Simulation summary

[r²SCAN+U] MnInAsO6 (space group P312): volume = 10.5 Å³/atom
[DFT (r2SCAN)] Al6SiTe3O20 (space group Cmmm): net moment = 0.00 μB/atom
[r²SCAN+rVV10] Zn3Al(Br3)(OH)8 (space group P-1): theoretical least direct gap = 1.53 eV
[BSE on r²SCAN] RuO4 (space group C2/c): linear dichroism of the O K edge = 5.04 Mb, depth of the O K edge's first peak under the conduction band by the Bethe-Salpeter equation = 3.8 eV
[r²SCAN+rVV10] ordered Hg0.8Zn0.2Br2 (space group R-3m): density = 6.47 g/cm³, energy above competing phases = 37 meV/atom, cohesive energy = 1.90 eV/atom
[DFT (r2SCAN)] SmNiB4 (space group I4/mmm), (111) surface, no spin: work function = 4.05 eV
[DFT (r2SCAN)] SrTi2SnO6 (space group R32): volume = 11.9 Å³/atom
[DFT (r2SCAN)] TlBaAg2Cu2Se4 (021) (space group Cmm2): surface energy = 0.39 J/m2